DFT results

According to r2SCAN+rVV10, bare GaAs(110) following bromine adsorption, 17.7 × 10¹⁴ cm⁻² Br added (lateral cell area of 1.35 nm²) (remark: a lower structure may exist; a rebuilt layer, which a real surface needn't reach; from a provisional projection) has an average ICOHP(Br–Ga) (added Br bound to 2 Ga, one or more of which sit over 0.6 Å above it) of -3.91 eV and a mean ICOBI per Br–Ga bond for added Br coordinated to 2 Ga and lying more than 0.6 Å below at least one of them of 0.58.